Computed values

[PBEsol+DMFT] barium manganese tungsten oxide BaMnWO6 (No. 149), -2% [11-20] uniaxial strain: largest lasting moment of a d shell in the paramagnet = 2.938 μB, largest instantaneous moment of a d shell = 3.142 μB
[sX-LDA] La2AsTe (No. 123): density of states within about 0.2 eV of the Fermi level = 0.328 states/eV per atom, mean Fermi velocity = 8.115 10⁵ m/s
[DFT-r2SCAN] yttrium nickel boride YNiB2 (No. 38) (remark: without LO-TO splitting): highest zone-center phonon frequency = 1022 cm-1
[rSCAN] ordered Cs0.5Rb1.5Se (No. 115): calculated band gap = 2.0 eV
[DFT-HSE06] Fr2CuCl5 (P4/mmm): formation energy = -1.2 eV/atom
[DFT-PBEsol] ordered HgSe0.125Te0.875 (No. 111): elastic constant C44 = 20.53 GPa, Poisson's ratio (Hill average) = 0.354, longitudinal speed of sound in a polycrystal = 2.789 km/s, transverse speed of sound in a polycrystal = 1.325 km/s, elastic Debye temperature = 137.3 K
[DFT-r2SCAN] BaPt3Ag2 (P6/mmm): formation energy = -0.5 eV/atom
[PBEsol+DMFT] V-In compound V3In (No. 223): largest lasting moment of a d shell in the paramagnet = 0.583 μB, largest instantaneous moment of a d shell = 2.007 μB, mass enhancement of the quasiparticles = 1.551